niobium monophosphide in P6_3/mmc, no. 194, starting model isostructural with NiAs by PET-MAD-S 1.6 (machine-learned potential) => elastic Debye temperature θD 547.0 K
LiAgSe in P4/nmm, no. 129 by DFT-PBEsol => calculated bandgap 0.00 eV
ordered In0.75Ga0.25Se0.75S0.25, 2D form, in-plane εxx = εyy = +2.4% by DFT (LDA) => calculated minimum direct band gap 1.419 eV
tetragonal silicon(IV) sulfide in I-42d, no. 122, (001) biaxial strain, ε = +1.6% by DFT-PBE => total (electronic + ionic) dielectric constant 7.4